RuRhSi (#62) | DFT-r2SCAN | density: 9.85 g/cm³ | energy above competing phases: 74 meV/atom | cohesive energy: 6.02 eV/atom | states at Fermi level: 0.56 per eV per atom
Fe$_{5}$GeB$_{2}$ (#140) | DFT-r2SCAN | largest atomic moment: 2.63 μB | magnetisation: 1.65 T | size of the spin polarisation at Fermi level: 44 % | lead of parallel spins over the best other order: 23 meV per magnetic atom
Li$_{3}$Mn$_{4}$Ni$_{4}$Ge$_{4}$ (#121) | DFT-r2SCAN | volume: 13 Å³ per atom
Sr4Ni11O25 (P-1) | r2SCAN+rVV10 | volume: 11 Å³ per atom
AgPI$_{2}$F$_{6}$ (#10) | DFT-r2SCAN | volume: 21 Å³ per atom
LiCrCl2F2 (P-421m) | r2SCAN+U | calculated least direct gap: 2.84 eV
Al$_{5}$C$_{3}$N (#194) | DFT-PBE | density: 3.02 g/cm³ | energy above competing phases: 45 meV/atom | cohesive energy: 5.44 eV/atom; vs measured: Al5C3N (P63mc): density = 3.039 g/cm³ (X-ray density, X-ray diffraction)
TiCr2 (R-3m) | DFT-r2SCAN | magnetic moment: 0.0 μB per atom
RbLa$_{3}$O$_{5}$ (#186) | DFT-HSE06 | calculated band gap: 4.6 eV
Pt$_{5}$InAs (#123) | DFT-r2SCAN | bulk modulus: 210 GPa
CuSe2S7 (C2) | DFT-PBE | magnetic moment: 0.0 μB per atom
Na$_{5}$VO$_{4}$(SO$_{4}$) (#7) | DFT-r2SCAN | magnetic moment: 0.0 μB per atom